DFT results

| Compound | Space group | System | Functional | Remark | Formation energy E_f [eV] |
|---|---|---|---|---|---|
| Al₃RhHf₂ | R-3m | neutral Al-on-Rh antisite, 24-atom cell, from the pure elements | optB86b-vdW | doubtful: it includes the strain energy of another functional's geometry | 1.33 |
| Mg₄RbSb₃ | R-3m | neutral Mg monovacancy (3-fold site), 32-atom cell, from the pure elements | HSE06 | doubtful: it includes the strain energy of another functional's geometry | 2.88 |
| EuPO₄ (europium phosphate) | P2₁/c | neutral O monovacancy (site 2 of 4), 24-atom cell, from the pure elements | r²SCAN | - | 4.03 |
| Sn₃Ge₃Si₁₀ | Cm | neutral Sn monovacancy (next to 1 Ge and 3 Si), 32-atom cell, from the pure elements | r²SCAN | - | 3.35 |
| NaAg3S2 | Fd-3m | neutral S vacancy, 24-atom cell, from the pure elements | PBEsol | - | 1.73 |
| ThRaN₂ | P6₃/mmc | neutral Th monovacancy, 32-atom cell, from the pure elements | r2SCAN+D3(BJ)-ATM | doubtful: it includes the strain energy of another functional's geometry | 10.36 |
| Sr3FeCu2O9 | P-3 | neutral Cu vacancy, 45-atom cell, from the pure elements | r²SCAN | - | 4.03 |
| In₃NPSb | Cm | neutral Sb monovacancy (site 1 of 2), 36-atom cell, from the pure elements | PBEsol | - | 0.34 |